Computed values

| compound | symmetry | case | functional | result |
|---|---|---|---|---|
| monoclinic MgCdZn2O4 | Cm, monoclinic | +3% uniaxial strain along [010], other dimensions held | PW91 | strain energy 5.974 meV/atom; σ (uniaxial, tension positive) 4.644 GPa |
| trigonal In4Al2As3Sb3 | P3m1, trigonal | -1.6% uniaxial strain along [11-20] | PET-OMat-S (machine-learned potential) | strain energy 1.676 meV/atom; σ (uniaxial, tension positive) -1.067 GPa |
| monoclinic CsH2SbO4 | P21, monoclinic | -2.25% biaxial strain in the (001) plane | revPBE | strain energy 2.011 meV/atom; mean in-plane stress σ∥ (positive = tensile) -0.770 GPa |
| cubic barium zirconate | - | +2% biaxial strain in the (111) plane | DFT-PBE | strain energy 10.44 meV/atom; mean in-plane stress σ∥ (positive = tensile) 5.574 GPa |
| hexagonal AgIn | P-6m2, hexagonal | +1.5% biaxial strain in the (0001) plane | PET-OMat-S (machine-learned potential) | strain energy 4.043 meV/atom; mean in-plane stress σ∥ (positive = tensile) 1.788 GPa |
| cubic Sr2HfTiO6 | Fm-3m, cubic | -3.6% uniaxial strain along [001], other dimensions held | DFT-PBE | strain energy 20.33 meV/atom; σ (uniaxial, tension positive) -14.26 GPa |
| Si5Ge3 | P-43m | -0.75% uniaxial strain along [110] | SevenNet-0 (machine-learned potential) | strain energy 0.364 meV/atom; σ (uniaxial, tension positive) -0.722 GPa |
| tetragonal ScAg2 | I4/mmm, tetragonal | +0.5% uniaxial strain along [110] | PET-OMat-S (machine-learned potential) | strain energy 0.173 meV/atom; σ (uniaxial, tension positive) 0.623 GPa |
| monoclinic Mo4Se4TeS3 | Cm, monoclinic | +1% uniaxial strain along [100] | PET-OMAD-S+D3(BJ) (machine-learned potential) | strain energy 0.451 meV/atom; σ (uniaxial, tension positive) 0.751 GPa |
| trigonal MgHgSe2 | P3m1, trigonal | -2.25% uniaxial strain along [1-100] | SevenNet-l3i5 (machine-learned potential) | strain energy 1.825 meV/atom; σ (uniaxial, tension positive) -0.875 GPa |
| monoclinic Mo4S3Se3Te2 | Pm, monoclinic | -3% biaxial strain in the (001) plane, other dimensions held | PBE+D3(BJ) | strain energy 27.40 meV/atom; mean in-plane stress σ∥ (positive = tensile) -7.683 GPa |
| hexagonal HfSiC2 | P63mc, hexagonal | +1% biaxial strain in the (0001) plane | PET-OMAD-S (machine-learned potential) | strain energy 2.472 meV/atom; mean in-plane stress σ∥ (positive = tensile) 2.987 GPa |